Calculated properties

Co3Rh5 (P63/mmc) / r2SCAN (remark: the magnetic order is undecided) / magnetic moment 0.8 μ_B/atom
Pt3 S4 Zn1 (P-43n, #218) / r2SCAN+rVV10 / cell volume per atom 17 Å3/atom
Nb3 Sb1 Te6 (Pmc2$_{1}$, #26) / the learned potential PET-MAD, at its own relaxed structure and not DFT's / volume V after geometry optimisation with a machine-learned force field 31.90 Å3/atom / ML-potential energy of formation for structures optimised with the same potential -0.483 eV atom⁻¹ / machine-learned force field energy above the hull of competing phases at MLFF-optimised geometries 15 meV atom⁻¹
Sb2 Se7 V1 (P-1, #2) / HSE06+D3 / magnetic moment 0.0 μ_B/atom
Ge1 Hf2 O2 (P2$_{1}$/m, #11) / r2SCAN / mass per unit volume 10.18 g/cc / ΔE vs. competing phases 108 meV atom⁻¹ / cohesive energy 6.91 eV atom⁻¹ / density of states at the Fermi level 0.11 per eV per atom
Cr1 Hf1 Sn2 (Cmmm, #65) / r2SCAN / E$_{form}$ -0.1 eV atom⁻¹
BiO2 (C2/c) / QSGW with the vertex / E$_{g}$ (QSGW with vertex corrections) 2.76 eV / smallest direct gap in vertex-corrected quasiparticle self-consistent GW 2.97 eV; vs measured: optical gap 2.0 eV (monoclinic, powder, UV-Vis diffuse reflectance)
Mn3 Na2 O6 Si1 (P-31m, #162) / r2SCAN+U / cell volume per atom 11 Å3/atom
Ge1 Li1 Te2 (R-3m, #166) / r2SCAN+rVV10 / G 26 GPa / Young's modulus E 64 GPa
ZnSi2O5 (P21) / r2SCAN / E$_{form}$ -2.7 eV atom⁻¹
Be4 Cu1 O5 (P-4m2, #115) / r2SCAN+U / maximum local moment m$_{max}$ 0.63 μ_B / volume magnetization μ$_{0M}$ 0.00 T / E(lowest non-FM order) − E(FM) -17 meV per magnetic atom
(12-32) Fe4 Mn1 Nb2 Zr1 surface (R3m, #160) / r2SCAN / specific surface energy 2.4 J m⁻²